* As-for-Si substitution at the CSL interface of tetragonal MoSi2(110) and TiN(111) (N-terminated), area per solute 0.71 nm², supercell with 4:9 surface cells, rotation angle 0.1°, in-plane strains in TiN of 0.9% and 0.6%: r2SCAN (remark: not checked against measurements; an idealized interface, with no sites tried inside the TiN; the fracture surfaces are metastable) free surface segregation energy, bulk MoSi2 substitutional site → MoSi2 fracture surface (negative when surface-bound) -2.09 eV
* reaction Ru(Me-amd)2(CO)* → Ru(Me-amd)2* + CO* on Al/Ru-terminated RuAl(110), Me-amd: N,N'-dimethylacetamidinate: rev-vdW-DF2 (remark: this method puts whole depositions too far uphill) ΔE_rxn (species adsorbed separately) -0.77 eV
* third intermediate in the aqueous oxidation of the Cd-Te bond of Cd(OH)(H2O)2-TeH (a cluster model of CdTe) by H2O2, 3 further explicit waters, etchant at 1 mol/L, multistep oxidation; at this point: with the bond whole and a new group other than water on the metal after the oxidant has split: B3LYP-D4/C-PCM internuclear distance of the scissile Cd–Te bond to the leaving group 2.801 Å
* wurtzite ZnO (space group #186), lithium in an interstitial position, charge +1, C3v symmetry, atom: the defect's Li, with 3 O and 6 Zn as neighbours: RPBE at r2SCAN's lattice Einstein wavenumber ν̃_E in the stiffest direction with the remaining atoms held fixed 490 cm-1
* dimerized Ge(100) (2×1) with a single H chemisorbed on every dimer atom, recoil ejection of H from the surface, outermost H atom with 1 H-Ge bond to the surface, 3.311 eV recoil along the outward surface normal, 1.28 nm² cell, 0 K, single trajectory: r2SCAN molecular dynamics kinetic energy of the hydrogen atom's motion normal to the surface at 2.26 fs into the trajectory 2.31 eV, kinetic energy of the hydrogen atom's motion normal to the surface at 5.24 fs into the trajectory 1.05 eV, kinetic energy of the hydrogen atom's motion normal to the surface at 9.65 fs into the trajectory 0.48 eV, kinetic energy of the hydrogen atom's motion normal to the surface at 15.81 fs into the trajectory 0.25 eV
* ZnO with 16.7% cation-site Ca doping in the layered-hexagonal (h-BN-type) phase, layers held planar, no applied stress, one SQS realization with cell contents Zn40Ca8O48: LDA (remark: not checked against measurements) lattice parameter a 3.450 Å, c-axis lattice constant 4.475 Å
* aqueous cleavage of the Si-C bond of Si(OH)-CH2 at a corner of the cage Si4(CH2)6, whose other corners bear H (a cluster model of SiC) by water, 3 additional explicit waters, pure water, dissociative mechanism: ωB97M-V/C-PCM//B3LYP-D4 (remark: this method missed its lab check; the change with temperature is unreliable) log10 of the per-bond transition state theory rate in s⁻¹ at 80 °C in pure H2O -20.6, log10 of the per-bond transition state theory rate in s⁻¹ at 160 °C in pure H2O -16.1
* product complex of the gas-phase ligand exchange Rh(CH2CHCH2)3 + Al(N(CH3)2)3 → Rh(CH2CHCH2)2(N(CH3)2) + Al(CH2CHCH2)(N(CH3)2)2, spin singlet: PBE0-D3(BJ)//ωB97X-D3(BJ) (remark: not checked against measurements) relative enthalpy ΔH at 298 K (isolated reactants taken as zero) -73.5 kJ/mol
* Cl-terminated Si0.5Ge0.5(100)-(2×1) (one Cl per dimer atom), surface Ge atom (bonded to 2 Cl, Si and Ge; 2.1 Å below the adsorbate-free surface's top heavy atom) beside intact adsorbed O2, coverage 0.82 × 10¹⁴ cm⁻²: r2SCAN on r2SCAN+rVV10 geometries (remark: one random arrangement of the alloy; at best metastable, as a reacted form is lower; a bond of the surface opens) initial-state Bader charge of Ge (no core hole) 0.59 e
* O out-diffusion at the Si/Ti-terminated Ti5Si3(0001) surface, 2.1 O atoms/nm², from the lowest-energy site at a depth of 2.15–4.3 Å to the lowest-energy site within 2.15 Å below the surface: RPBE on rescaled rev-vdW-DF2 geometries (remark: not checked against measurements) Ea (overall, without ZPE) 2.46 eV
* Ir(acac)(CO)2* → Ir(CO)2* + acac* on Ir(211) with 5.5 H per nm² preadsorbed, 1.82 nm² cell, acac: acetylacetonate: r2SCAN+rVV10//rev-vdW-DF2 (remark: the same calculation in rev-vdW-DF2 missed its lab check on clean surfaces' barriers) ETS − E(gas-phase reactant) -3.22 eV, change in transition-state energy from the clean surface, with both energies relative to the gas 1.77 eV
* H-terminated diamond(111) (one H per surface C atom), gain peak (mostly the C-H stretch of CH bonded to three C; the higher in wavenumber of 2 such) in the infrared difference spectrum (after less before, reacting groups only, field normal to the surface, 20 cm-1 line width) of the step C-H* + Hf(NMe2)4 → C-Hf(NMe2)3* + HNMe2, A_cell = 0.9 nm²: r2SCAN+rVV10 (remark: not checked against measurements; the product may have lower forms) height-matched single-line IR intensity gained per simulation cell 11 km/mol
* Cl-covered Ge(001)-2×1, reaction Ge2H6(g) + Cl* → GeH3* + GeH3Cl(g) (exchange with a surface group; the two bonds swap partners) at a surface Sn atom next to Ge, 2.56 nm² cell: HSE06-D3(BJ)//r2SCAN+rVV10 (remark: not checked against measurements) E_ads of the unreacted molecule (negative = bound) -0.43 eV
* amorphous In-Ga-Zn oxide (In:Ga:Zn = 3:1:1), In atom (neighbours O at 2.08, 2.13, 2.13, 2.14 and 2.26 Å; nearest metal Zn at 3.15 Å; 5.05 Å from the defect) at an O vacancy holding one H (charge 0; as H on metal; the missing O was bonded to 2 In and 1 Zn; nearest metals In at 1.9 Å, Zn at 2.0 Å, In at 2.5 Å, Ga at 3.3 Å and In at 3.5 Å): LAK on r2SCAN geometries (remark: not checked against measurements; a learned potential made the glass; it may ionize in a larger cell; the isotropic part lacks core polarization; this form is never the stable one in HSE06) isotropic hyperfine constant A_iso of ¹¹⁵In 82.0 MHz, principal value of A(¹¹⁵In) with the smallest magnitude 80.0 MHz, principal ¹¹⁵In hyperfine coupling constant of intermediate magnitude 81.0 MHz, ¹¹⁵In A-tensor principal value (largest by absolute value) 84.0 MHz
* amorphous In-Ga-Zn-O (In:Ga:Zn = 4:1:1), O atom (bonded to 4 In; 2.80 Å from the defect) at an O vacancy holding two H (charge 0; as two H on metals; the missing O was bonded to 4 In; nearest metals In at 2.1 Å, In at 2.2 Å, In at 2.3 Å, In at 2.4 Å and Ga at 3.2 Å): HSE06 on r2SCAN geometries (remark: such values missed their lab check; a learned potential made the glass; the sign means little, as η is near 1) ¹⁷O QCC (C_Q) -2.93 MHz
* SiH3SiH2 adsorbed on Si-terminated CoSi2(111) precovered with 1.8 PF3 per nm², 1.12 nm² cell: r2SCAN+rVV10//rev-vdW-DF2 (remark: the same calculation in rev-vdW-DF2 missed its lab check on clean surfaces; an adsorbed state may be short-lived; a bond is so stretched that an adsorbate may be little more than its pieces) change in adsorption energy relative to the clean surface (positive = weaker binding) 0.64 eV
* bare (110)-oriented copper surface, ordered monolayer of the phosphonic acid C12H27O3P (R-PO(OH)2 → RPO3H* + ½ H2, R = dodecyl), coverage 3.72 molecules nm⁻², 1 per surface cell: optB88-vdW on rev-vdW-DF2 geometries (remark: this kind of calculation missed its lab check; such changes were mostly too negative; noisy by about 0.05 eV; a thicker slab binds a little more weakly) ΔΦ -0.68 eV
* B interstitial at the Al-terminated θ-CuAl2(001)–N-terminated WC-type TaN(0001) coincidence interphase boundary, area per solute 1.08 nm², supercell with 3:15 surface cells, rotation angle 15°, in-plane strains in TaN of 0.1% and -3.7%: PBEsol (remark: not checked against measurements; an idealized interface, with no sites tried inside the TaN) segregation energy at the most stable site, relative to an interstitial site in bulk CuAl2 (negative = favourable) -0.69 eV
* C-type Y2O3, germanium–oxygen defect pair (Ge_Y–O_i), charge state +2, total spin 1/2, Y site with CN = 6 (avg. Y–O 2.28 Å), point group ≈ C1: HSE06 total spin-up minus spin-down population of the Ge atoms 0.00 electrons, total spin-up minus spin-down population of the O atoms 1.03 electrons, total spin-up minus spin-down population of the Y atoms -0.02 electrons
* reaction 3 Ni(dmap)2(g) + 1/2 [AlCl3]2(g) + 3/2 H2(g) → Ni3Al(s) + 3 Hdmap(g) + 3 CH3N(CH3)CH2C(CH3)O(g) + 3 HCl(g), Hdmap: 1-dimethylamino-2-propanol, dmap: 1-dimethylamino-2-propoxide: r2SCAN+rVV10//rev-vdW-DF2 (remark: this method missed its lab check, putting depositions too far uphill) ΔE_rxn (electronic) 3.26 eV, Gibbs free energy of reaction at 200 °C and 1 bar partial pressure of each gas -1.24 eV, Gibbs free energy of reaction at 300 °C and 1 bar partial pressure of each gas -2.12 eV, Gibbs free energy of reaction at 400 °C and 1 bar partial pressure of each gas -2.99 eV
* NH-terminated TiN(111) (1 ML of NH on the sites of the next N layer), intact adsorbed HfBr4, coverage 1.08 × 10¹⁴ cm⁻²: r2SCAN on r2SCAN+rVV10 geometries (remark: an idealized termination) work function of the adsorbate-covered surface 5.90 eV
* tetragonal (P42/nmc) Hf0.5Zr0.5O2 with Ho on 18.8% of the cation sites and compensating vacancies on 4.69% of the O sites, stress-free, one quasi-random Hf13Zr13Ho6O61 cell: r2SCAN+rVV10 (remark: this method missed its lab check; the polar phase is strongly distorted; a more distorted form of the stress-free polar phase is lower; the tetragonal cell is distorted, and is tetragonal only on average; nearer to cubic than to tetragonal) energy relative to the polar orthorhombic Pca2_1 phase -71.3 meV per formula unit
* amorphous In-Ga-Zn-O (In:Ga:Zn = 1:1:2), O atom (of a hydroxyl; neighbours Ga at 1.93 Å (which has 4 O), Zn at 2.06 Å (4 O), In at 2.31 Å (6 O); H at 0.982 Å; 0.98 Å from the defect) at interstitial H (charge +1; as a hydroxyl; nearest metals Ga at 2.4 Å, Zn at 2.5 Å, Ga at 2.7 Å, Zn at 2.8 Å and In at 2.9 Å): r2SCAN (remark: such values missed their lab check; a learned potential made the glass) ¹⁷O QCC (C_Q) -5.79 MHz, quadrupolar asymmetry 0.10
* h-BN monolayer, reaction H2O → OH* + H* (dissociative adsorption), lateral cell size 1.35 nm²: rev-vdW-DF2//r2SCAN+rVV10 (remark: not checked against measurements) binding energy of the reactant to the surface (negative if bound) -0.14 eV, reaction energy ΔEr with respect to the isolated reactants 1.06 eV